Calculated properties

Formula  System  Theory  Result
gas-phase reaction Hf(MeCp)2(CH3)2 + Si(OH)2(OSiH3)2 → Hf(OSi(OH)(OSiH3)2)(MeCp)2(CH3) + CH4  second reactant: a molecular model of a geminal silanol; surface modeled: silica  ωB97X-D3(BJ)  298 K reaction entropy at 1 bar -69.9 J/(mol K); zero-point vibrational energy contribution to the heat of reaction 2.9 kJ/mol
gas-phase protolysis ScCp3 + N2H4 → Sc(NH2NH)Cp2 + CpH  -  ωB97X-D3(BJ)  298 K reaction entropy at 1 bar 28.3 J/(mol K); zero-point vibrational energy contribution to the heat of reaction -6.3 kJ/mol
SiF4 + HN(CH3)2 → SiF3N(CH3)2 + HF (gas-phase protonolysis)  -  ωB97X-D3(BJ)  298 K reaction entropy at 1 bar -6.4 J/(mol K); zero-point vibrational energy contribution to the heat of reaction -8.3 kJ/mol
gas-phase reaction TiF(OMe)3 → Ti(OMe)3 + F  -  PBE0-D3(BJ)  entropy of reaction, ΔS_rxn (T = 298 K, P = 1 bar) 155 J/(mol K)
the gas-phase ligand exchange RuOF4 + SiH2I2 → RuOF3I + SiH2FI  -  ωB97X-D3(BJ)  298 K reaction entropy at 1 bar 17.7 J/(mol K); zero-point vibrational energy contribution to the heat of reaction 0.3 kJ/mol
gas-phase reaction of (1,3-butadiene)(cyclopentadienyl)rhodium with CH3SH to form Rh(CH2CHCHCH2)(CH3S) and cyclopentadiene  -  ωB97X-D3(BJ)  298 K reaction entropy at 1 bar 12.1 J/(mol K); zero-point vibrational energy contribution to the heat of reaction 1.8 kJ/mol
ligand exchange Zr(N(CH3)2)4 + BH3 → ZrH(N(CH3)2)3 + BH2N(CH3)2 in the gas phase  -  ωB97X-D3(BJ)  298 K reaction entropy at 1 bar 1.9 J/(mol K); zero-point vibrational energy contribution to the heat of reaction 11.6 kJ/mol
ligand redistribution TaBr5(g) + BCl3(g) → TaBr4Cl(g) + BBrCl2(g)  -  ωB97X-D3(BJ)  298 K reaction entropy at 1 bar 17.3 J/(mol K); zero-point vibrational energy contribution to the heat of reaction -0.2 kJ/mol
the gas-phase protolysis SiH3N(CH3)2 + CH3CH2OH → SiH3OCH2CH3 + HN(CH3)2  -  ωB97X-D3(BJ)  298 K reaction entropy at 1 bar -1.7 J/(mol K); zero-point vibrational energy contribution to the heat of reaction 2.5 kJ/mol
Ti(CH3O)3Cl + CH3OH → Ti(CH3O)4 + HCl (gas-phase protonolysis)  -  ωB97X-D3(BJ)  298 K reaction entropy at 1 bar -11.0 J/(mol K); zero-point vibrational energy contribution to the heat of reaction -12.6 kJ/mol
gas-phase protolysis MoCp2Cl2 + CH3OH → Mo(CH3O)CpCl2 + CpH  -  ωB97X-D3(BJ)  298 K reaction entropy at 1 bar 44.7 J/(mol K); zero-point vibrational energy contribution to the heat of reaction -9.2 kJ/mol
the gas-phase ligand exchange NbF5 + Ga(CH3)3 → Nb(CH3)F4 + Ga(CH3)2F  -  ωB97X-D3(BJ)  298 K reaction entropy at 1 bar 19.2 J/(mol K); zero-point vibrational energy contribution to the heat of reaction 0.1 kJ/mol
protonolysis reaction NbI5 + (CH3)2NNH2 → Nb(CH3N(CH3)NH)I4 + HI in the gas phase  -  ωB97X-D3(BJ)  298 K reaction entropy at 1 bar -28.6 J/(mol K); zero-point vibrational energy contribution to the heat of reaction -13.4 kJ/mol
gas-phase ligand exchange Ta((CH3)3CN)(N(CH3)2)3 + SiH(CH3)3 → TaH((CH3)3CN)(N(CH3)2)2 + Si(CH3)3(N(CH3)2)  -  ωB97X-D3(BJ)  298 K reaction entropy at 1 bar 31.9 J/(mol K); zero-point vibrational energy contribution to the heat of reaction -2.3 kJ/mol
the gas-phase abstraction MoH2(EtCp)2 + CH3 → MoH2(cyclo[C(CHCH3)CHCHCHCH])(EtCp) + CH4  -  ωB97X-D3(BJ)  298 K reaction entropy at 1 bar 1.6 J/(mol K); zero-point vibrational energy contribution to the heat of reaction 1.9 kJ/mol
the gas-phase protolysis TiHI3 + H2 → TiH2I2 + HI  -  ωB97X-D3(BJ)  298 K reaction entropy at 1 bar 37.0 J/(mol K); zero-point vibrational energy contribution to the heat of reaction 0.3 kJ/mol